triclinic C17H13CoN2Se2 (P-1)
functional: r2SCAN+rVV10
field gradient Vzz (Co): 11.6 ×10²¹ V/m²
field gradient's asymmetry (Co): 0.18
quadrupole coupling size (Co): 118 MHz
highest NQR line (Co): 25.2 MHz

rhombohedral La3EuZr4O14 (R-3m)
functional: DFT (r2SCAN)
mean Bader charge (La): 2.17 e
mean Bader charge (Eu): 2.10 e
mean Bader charge (Zr): 2.68 e
mean Bader charge (O): -1.38 e

trigonal KNaSO4 (P3m1)
functional: DFT (r2SCAN)
shear modulus: 20.9 GPa
Young's modulus: 53.5 GPa
Poisson ratio: 0.28
density: 2.72 g/cm³
hydrostatic bulk modulus: 40.3 GPa
universal anisotropy index: 0.30

V2FeB2 (Immm)
functional: DFT (r2SCAN)
volume: 9 Å³ per atom